Calculated properties

| formula | space group | theory | result |
|---|---|---|---|
| Zr3Nb3C4 | C2 | r2SCAN meta-GGA | cell volume per atom 14.2 Å^3/atom |
| CdCN2 | R-3m | DFT (PBEsol) | elastic modulus C33 265.2 GPa; elastic modulus C44 11.64 GPa; Hill-averaged Poisson ratio 0.386; v_L (polycrystal) 5.200 km s⁻¹; v_t (polycrystal) 2.241 km s⁻¹; Debye temperature from elastic constants 319.7 K |